Computed values

hexagonal CrAsBr (P-6m2), cell parameters taken from MoAsBr by rSCAN → density of states within about 0.2 eV of the Fermi energy 0.528 states/eV per atom, spin polarisation in the vicinity of the Fermi level 30.07 %, highest spin moment of any atom 3.624 μB
tetragonal intermetallic Pt4AgCuIn2 (P4/mmm) by GGA-PBE → density of states within about 0.2 eV of the Fermi energy 0.267 states/eV per atom
tetragonal intermetallic CoPtAl2 (P4/mmm) by optB86b-vdW → density of states within about 0.2 eV of the Fermi energy 0.362 states/eV per atom, ⟨v_F⟩ 6.179 10⁵ m/s, spin polarisation in the vicinity of the Fermi level 15.64 %, highest spin moment of any atom 0.758 μB
Re3B (Cmcm), at 12 GPa by PBE+rVV10L → density of states within about 0.2 eV of the Fermi energy 0.553 states/eV per atom
tetragonal CSn9 (I-4) by LAK → density of states within about 0.2 eV of the Fermi energy 0.017 states/eV per atom
hcp Cd (P63/mmc) by GGA-PBE → density of states within about 0.2 eV of the Fermi energy 0.223 states/eV per atom, ⟨v_F⟩ 13.39 10⁵ m/s
orthorhombic Sr2MnVO6 (strontium manganese vanadium oxide) (Pmm2), cell parameters taken from Ba2MnVO6 by r²SCAN → density of states within about 0.2 eV of the Fermi energy 0.061 states/eV per atom, spin polarisation in the vicinity of the Fermi level 100 %, highest spin moment of any atom 3.320 μB
orthorhombic ordered InAs0.5Sb0.5 (C222), uniaxially strained by -1.5% along [100], zero transverse strain by GGA-PBE → density of states within about 0.2 eV of the Fermi energy 0.415 states/eV per atom, total energy per atom referenced to zero strain 1.713 meV/atom, uniaxial stress (tension positive) -1.174 GPa